{"compound": "rock-salt BaTe", "space_group": "Fm3̄m", "system": "(110) face, top layer BaTe, then BaTe", "method": "r2SCAN+rVV10", "energy of filled surface states above the top of the valence band [eV]": 0.49, "azimuthally averaged tensile surface stress [N/m]": 0.4}
{"compound": "triclinic C₁₂H₁₂CdN₁₂", "space_group": "P1̄", "system": "(110) face, top layer H, then H and N", "method": "r2SCAN+rVV10", "vertical relaxation of surface hydrogen (negative towards the centre of the slab) [Å]": 0.13}
{"compound": "rhombohedral PdZrF₆", "space_group": "R3̄", "system": "(011̄2) face, top layer F, then 2 F", "method": "r²SCAN", "lowest empty surface level below the bottom of the conduction band [eV]": 0.85, "azimuthally averaged tensile surface stress [N/m]": 0.1}
{"compound": "Bi₂Te₂Se₀.₄S₀.₆", "space_group": "R3̄m", "system": "disordered solid solution", "method": "r2SCAN+rVV10", "⟨d_NN(Bi–Se)⟩ [Å]": 3.07, "⟨d_NN(Bi–S)⟩ [Å]": 3.02}